compound; space group; theory; N(E_F) [per eV per atom]
MgPd2Si2; Fmmm; r2SCAN; 0.34
La6MgRu2; C2/m; r2SCAN; 0.61